Computed values

CaRuPd2Ga4 (space group R-3m), neutral vacancy on the Ca sublattice (V_Ca), 32-atom simulation cell, with respect to the elemental phases | rev-vdW-DF2 (remark: doubtful: it includes the strain energy of another functional's geometry) | E_f: 2.89 eV
kesterite Cu2ZnGeTe4, P dopant on a Cu site (P_Cu) (site 2 of 2), with 12.5% phosphorus | r2SCAN+D3(BJ)-ATM+SOC | calculated HOMO-LUMO energy gap ΔEHL: 0.000 eV
Y2ZrSb3 (space group I4/mmm) | DFT (PBEsol) | min. optical phonon freq. at Γ (imag. as negative): 54.36 1/cm
SrLaCuTe3 (space group P21/m) | DFT (PBEsol) (remark: doubtful) | hole effective mass (harmonic mean over directions): 0.653 m_0
Cs2RbAsF6 (space group Fm-3m), (110) surface, 6.6 Å film | r2SCAN+rVV10 | valence band maximum below the vacuum level: 5.25 eV
Cs2MoOBr5 (space group I4mm) | r2SCAN+D3(BJ) | net spin moment: 0.11 Bohr magnetons per atom
Pd3Se4 (space group C2/m) | r2SCAN meta-GGA | DOS near EF (about ±0.4 eV): 0.482 states/eV per atom | shear modulus (VRH average): 23.92 GPa | VRH Young's modulus: 65.22 GPa | VRH Poisson's ratio: 0.363 | polycrystalline P-wave velocity: 3.822 km s⁻¹ | polycrystalline shear wave velocity: 1.770 km s⁻¹
Pb4SnSTe4 (space group Cm) | DFT (PBEsol) (remark: without LO-TO splitting) | highest Γ-point phonon frequency: 181 1/cm